gaseous Ta(CH2Ph)Cl4, name: (benzyl)tetrachlorotantalum by ωB97X-D3(BJ) -> largest chlorine–tantalum–chlorine bond angle 171 deg
the gas-phase reaction AlCl3(NMe3) → AlCl3 + NMe3 by r²SCAN-D4//PBE0-D3(BJ) (remark: this method missed its lab check) -> bond-breaking enthalpy at 298 K 179.4 kJ/mol
fluorine-on-oxygen substitutional defect in amorphous indium-gallium-zinc oxide (In:Ga:Zn molar ratio of 1:3:6), at an O site originally bonded to Ga at 1.83 Å, Zn at 2.04 Å, In at 2.13 Å by DD-PBE0 (remark: a learned potential made the glass; not checked against measurements; one site in one model) -> trap depth Ec − Et (+1/-1) -0.02 eV
gas-phase reaction YCl2(NMe2) → YCl2 + NMe2 by PBE0-D3(BJ) (remark: not checked against measurements) -> bond-breaking enthalpy at 298 K 355.7 kJ/mol, molar reaction entropy Δ_rS_m at 298 K and 1 bar 179 J/(mol K)
unsupported 8-cation-layer (011) slab cleaved from ferroelectric o-HfO₂ (Pca21), polar axis c, with 4 H2O taken up on each face and 1 × (H⁺ taken off on the positive face and H⁺ added on the negative face) per 37 Å² cell by one-shot HSE06 on r²SCAN+rVV10 orbitals and geometries (remark: not checked against measurements; some molecules are loosely bound and turn easily; sensitive to the arrangement of H; the k-mesh can miss a band edge) -> bulk-based EA of the positively polarized surface 1.60 eV, electron affinity E_vac − EC (bulk EC, surface with negative bound polarization charge) 0.02 eV
amorphous SiO₂ with an OH coverage of 4.1 nm⁻², etch step (*O)3SiF + HF(g) + H2O(g) → (*O)2SiF2 + *OH + H2O(g) (HF breaking the Si-O back bond, with H2O as the proton's relay), at a site where one Si atom starts bonded to F at 1.58, O at 1.60, O at 1.61, O at 1.63 Å, 1.45 nm² cell by HSE06-D3(BJ)//r²SCAN+rVV10 (remark: r2SCAN+rVV10 missed its lab check on barriers; one patch of a glass that a learned potential made; one site of one small amorphous model; the reference surface relaxed to a lower form; the surface is metastable, as it has a lower form) -> intrinsic activation energy (relative to the adsorbed reactant) 0.91 eV, ΔETS (relative to the separated reactants) -0.21 eV, barrier for the reverse step, starting from the adsorbed products 1.75 eV
free pair of neutral titanium and krypton atoms, lowest electronic state found, spin-unrestricted by scalar-relativistic r²SCAN -> ⟨S²⟩ at 0.25 Å 2.01, ⟨S²⟩ at 0.3 Å 2.01, ⟨S²⟩ at 0.35 Å 2.01, ⟨S²⟩ at 0.4 Å 0.00, ⟨S²⟩ at 0.45 Å 0.00, ⟨S²⟩ at 0.5 Å 0.00
low-density amorphous InGaZnO₄ (4.75 g/cm³), O atom (bonded to 1 In, 1 Ga and 2 Zn; 3.08 Å from the defect) at an O vacancy holding two H (charge +2; as one H on metal and a hydroxyl; the missing O was bonded to 1 Ga and 2 Zn; nearest metals Ga at 1.8 Å, Zn at 2.5 Å, Zn at 2.8 Å, In at 3.1 Å and Ga at 3.7 Å) by DFT-r2SCAN (remark: such values missed their lab check; a learned potential made the glass) -> oxygen-17 quadrupolar coupling C_Q 1.74 MHz, EFG asymmetry parameter η 0.51
splitting of Al(CH₃)Cl* into co-products AlCl* and CH₃* on the (0001) face of ruthenium by r²SCAN+rVV10//rev-vdW-DF2 (remark: the same calculation in rev-vdW-DF2 missed its lab check; no saddle was found on the path) -> top of the proposed energy profile, referenced to the adsorbed reactant 0.18 eV
reaction Al(CH3CH(CH2)CH3)2(Me-amd)* → Al(CH3CH(CH2)CH3)(Me-amd)* + CH3CH(CH2)CH3* on Al-terminated RuAl(100), Me-amd: N,N'-dimethylacetamidinate by harmonic transition-state theory on r²SCAN+rVV10//rev-vdW-DF2 (remark: the same calculation in rev-vdW-DF2 missed its lab check on barriers) -> log10 k_fwd (s⁻¹) at 200 °C 7.0, log10 k_fwd (s⁻¹) at 300 °C 8.2, log10 k_fwd (s⁻¹) at 400 °C 9.0, log10 of the reverse rate coefficient in s⁻¹ per surface site at 300 °C, for unit coverages of the reacting species 8.7, log10 of the reactive sticking coefficient at 300 °C 0.0
hydroxylated m-ZrO₂(1̄11) with 4.5 bridging OH/nm², reaction O-H* + Ru(EtCp)2 → O-Ru(EtCp)* + EtCpH (Ru(EtCp)2 = bis(ethylcyclopentadienyl)ruthenium) at a full inhibitor layer of butanethiol (bound by BuSH + OH* → C4H9S* + H2O; 3.0 per nm²), less one molecule per cell,, 1.33 nm² cell, gas at 10 Pa by transition-state theory on r²SCAN+rVV10 (remark: not checked against measurements; from a constrained structure, not a true saddle; with estimated vibrations) -> Arrhenius activation energy for reaction from the adsorbed state (250 °C) 2.55 eV, log₁₀ of the Arrhenius prefactor for the surface reaction starting from the adsorbed state, in s⁻¹, at 250 °C 12.5, log k (base 10, k in s⁻¹) for the surface reaction from the adsorbed state at 250 °C -12.0, log10 of the reaction probability at 250 °C -21.1
an SnS-type monolayer of GeS, at +1% biaxial strain, uniform polarization reversal at fixed lattice, s is the path length over all atoms by r²SCAN+rVV10 (remark: not checked against measurements) -> E(s = 0.23 Å) − E_initial 113.7 meV per 4-atom cell, E(s = 0.47 Å) − E_initial 434.6 meV per 4-atom cell, E(s = 0.72 Å) − E_initial 619.1 meV per 4-atom cell, E(s = 1.21 Å) − E_initial 285.8 meV per 4-atom cell, E(s = 1.57 Å) − E_initial 247.9 meV per 4-atom cell
gaseous MoCp(OMe)2, name: (cyclopentadienyl)dimethoxomolybdenum by ωB97M-V//ωB97X-D3(BJ) (remark: not checked against measurements) -> adiabatic ionization energy 5.75 eV, EA_ad 0.74 eV, anion vertical electron detachment energy (VEDE) 1.08 eV
beta-silicon nitride, Y_{Si}, net spin 1 μB at charge 0 and 0 μB at charge -1 by DFT-HSE06 (remark: such values missed their lab check) -> effective vibrational energy ħΩ of the charge 0 state along the 0/-1 configuration coordinate 59 meV, reorganisation energy λ for q = -1, starting at the q = 0 equilibrium geometry 0.82 eV, mean number of phonons emitted (Huang–Rhys factor) on relaxing in charge state -1 from the charge 0 geometry 11, effective vibrational energy ħΩ of the charge -1 state along the 0/-1 configuration coordinate 68 meV, emission bandwidth at 0 K for electron capture by a center of charge 0 0.63 eV
cubic boron arsenide [F4̄3m, cubic], As_{B}, charge 0, atom: As with 3 B at 2.05 Å and 1 As at 2.40 Å, bonded to the defect's own As by PBEsol ΔSCF on r²SCAN geometries (remark: such values missed their lab check; less sure, as charge may have moved towards the hole) -> As 3d binding energy shift with respect to the pristine bulk 0.02 eV
hexagonal Y₅Pt₃ [P6₃/mcm, hexagonal], r2SCAN structure by r²SCAN + spin-orbit coupling -> ρλ along the a axis at constant λ 40.1 ×10⁻¹⁶ Ω m², ρ₀λ product along c (constant mean free path approximation) 14.4 ×10⁻¹⁶ Ω m², ρλ product (constant mean free path, from the direction-averaged conductivity) 25.2 ×10⁻¹⁶ Ω m²